First-principles data

Task: estimate the r2SCAN+rVV10 result for ordered Sn₂Se₀.₅S₂.₅ (C2/m).
Answer: single-crystal elastic constant C44 24.0 GPa, single-crystal elastic constant C55 8.2 GPa, single-crystal elastic constant C66 22.1 GPa, single-crystal elastic constant C15 -9.2 GPa, single-crystal elastic constant C25 -10.3 GPa and single-crystal elastic constant C35 -13.5 GPa

Task: estimate the DFT (r2SCAN) result for Yb3PbO (Pm-3m).
Answer: single-crystal elastic constant C11 129 GPa, single-crystal elastic constant C12 35.0 GPa and single-crystal elastic constant C44 50.4 GPa

Task: estimate the DFT (r2SCAN) result for Co₂₀Mn₃B₆ (Fm3̄m).
Answer: single-crystal elastic constant C11 324 GPa, single-crystal elastic constant C12 138 GPa and single-crystal elastic constant C44 118 GPa

Task: estimate the r2SCAN+rVV10 result for Sn₃TeSe₆ (P2₁/m).
Answer: single-crystal elastic constant C44 9.0 GPa, single-crystal elastic constant C55 11.8 GPa, single-crystal elastic constant C66 21.6 GPa, single-crystal elastic constant C15 0.9 GPa, single-crystal elastic constant C25 1.8 GPa and single-crystal elastic constant C35 -6.0 GPa

Q: What does DFT (r2SCAN) give for AgCuPd₆ (P4/mmm)?
A: The single-crystal elastic constant C11 is 202 GPa, the single-crystal elastic constant C12 is 152 GPa, the single-crystal elastic constant C13 is 147 GPa, the single-crystal elastic constant C33 is 205 GPa, the single-crystal elastic constant C44 is 72.9 GPa and the single-crystal elastic constant C66 is 75.0 GPa.

Q: What does DFT (r2SCAN) give for Cu₄PtSc (F4̄3m)?
A: The single-crystal elastic constant C11 is 246 GPa, the single-crystal elastic constant C12 is 120 GPa and the single-crystal elastic constant C44 is 55.6 GPa.

Q: What does DFT (r2SCAN) give for Au₅YCa₄ (P4/mmm)?
A: The single-crystal elastic constant C11 is 87.9 GPa, the single-crystal elastic constant C12 is 48.4 GPa, the single-crystal elastic constant C13 is 45.3 GPa, the single-crystal elastic constant C33 is 89.0 GPa, the single-crystal elastic constant C44 is 23.4 GPa and the single-crystal elastic constant C66 is 26.5 GPa.

Task: estimate the r2SCAN+U result for MoInSr₂O₆ (P2₁/c).
Answer: single-crystal elastic constant C11 237 GPa, single-crystal elastic constant C12 120 GPa, single-crystal elastic constant C13 119 GPa, single-crystal elastic constant C22 228 GPa, single-crystal elastic constant C23 103 GPa and single-crystal elastic constant C33 257 GPa

Q: What does r2SCAN+rVV10 give for NbTa₂MnS₈ (Pmm2)?
A: The single-crystal elastic constant C44 is 7.2 GPa, the single-crystal elastic constant C55 is 61.6 GPa and the single-crystal elastic constant C66 is 9.3 GPa.

Q: What does DFT (r2SCAN) give for Ta₂Mg₃O₈ (Cmce)?
A: The single-crystal elastic constant C44 is 57.0 GPa, the single-crystal elastic constant C55 is 83.7 GPa and the single-crystal elastic constant C66 is 48.8 GPa.

Task: estimate the r2SCAN+U result for ZrV2O6 (Cm).
Answer: single-crystal elastic constant C44 90.7 GPa, single-crystal elastic constant C55 90.2 GPa, single-crystal elastic constant C66 47.3 GPa, single-crystal elastic constant C15 4.2 GPa, single-crystal elastic constant C25 -26.5 GPa and single-crystal elastic constant C35 -48.3 GPa

Q: What does DFT (r2SCAN) give for PtCaSb (Pnma)?
A: The single-crystal elastic constant C11 is 121 GPa, the single-crystal elastic constant C12 is 49.3 GPa, the single-crystal elastic constant C13 is 58.7 GPa, the single-crystal elastic constant C22 is 165 GPa, the single-crystal elastic constant C23 is 91.2 GPa and the single-crystal elastic constant C33 is 159 GPa.

Q: What does DFT (r2SCAN) give for Na2CdCl4 (Pbam)?
A: The single-crystal elastic constant C11 is 50.4 GPa, the single-crystal elastic constant C12 is 21.9 GPa, the single-crystal elastic constant C13 is 17.9 GPa, the single-crystal elastic constant C22 is 37.3 GPa, the single-crystal elastic constant C23 is 21.5 GPa and the single-crystal elastic constant C33 is 50.1 GPa.

Q: What does DFT (r2SCAN) give for IrZnF₆ (R3̄)?
A: The single-crystal elastic constant C15 is 2.7 GPa.

Task: estimate the r2SCAN+rVV10 result for RhLa₃Te₂ (I4/mmm).
Answer: single-crystal elastic constant C11 79.6 GPa, single-crystal elastic constant C12 54.5 GPa, single-crystal elastic constant C13 26.1 GPa, single-crystal elastic constant C33 128 GPa, single-crystal elastic constant C44 22.4 GPa and single-crystal elastic constant C66 48.3 GPa

Q: What does r2SCAN+rVV10 give for SiTeSe (C2/m) (remark: elastically unstable)?
A: The single-crystal elastic constant C46 is 0.4 GPa.